DFT results

solid Cu(C7H10)(tfac) (C7H10 has SMILES C=C(C)C#CCC) (P-1 molecular crystal with 2 formula units in the primitive unit cell) was studied in PBE0-D4//rev-vdW-DF2 (remark: the same calculation in rev-vdW-DF2 missed its lab check on differences between like compounds), where its electronic sublimation energy (no vibrational corrections) equals 109.3 kJ/mol, its Δ_subH at 298 K equals 104.7 kJ/mol and its D4 dispersion contribution to the static sublimation energy equals 113.7 kJ/mol.
Within r²SCAN+rVV10//rev-vdW-DF2, solid Fe(C5H4SiMe3)2 (C5H4SiMe3 has SMILES C[Si](C)(C)c1cc[cH-]c1) (P21/c molecular crystal with 2 formula units in the primitive unit cell) (remark: the same calculation in rev-vdW-DF2 missed its lab check on differences between like compounds) is found to have an electronic sublimation energy (no vibrational corrections) of 118.7 kJ/mol and a Δ_subH at 298 K (approximated by static Δ_subE − 2RT) of 113.7 kJ/mol.
Within r²SCAN+rVV10//rev-vdW-DF2, the sublimation Cu2(C15H28N3)2(s) → Cu2(C15H28N3)2(g) (C15H28N3 has SMILES CN(C)C(=NC1CCCCC1)[N-]C1CCCCC1) (P-1 molecular crystal with 2 formula units in the primitive unit cell) (remark: the same calculation in rev-vdW-DF2 missed its lab check on differences between like compounds) is found to have an electronic sublimation energy (no vibrational corrections) of 199.3 kJ/mol and a Δ_subH at 298 K (approximated by static Δ_subE − 2RT) of 194.3 kJ/mol.
Within rev-vdW-DF2, solid C7H12Cl3N3Si (SMILES Cl[Si-]1(Cl)(Cl)N2CCC[N+]3=C2N1CCC3) (P21/c molecular crystal with 4 formula units in the primitive unit cell) (remark: this method missed its lab check on differences between like compounds; this functional's sublimation energies depend on the pseudopotentials) is found to have an electronic sublimation energy (no vibrational corrections) of 135.0 kJ/mol, a Δ_subH at 298 K (approximated by static Δ_subE − 2RT) of 130.0 kJ/mol, a cohesive energy of the crystal relative to unrelaxed molecules of 147.2 kJ/mol and an energy change on relaxing an isolated molecule from its crystal geometry of -12.3 kJ/mol.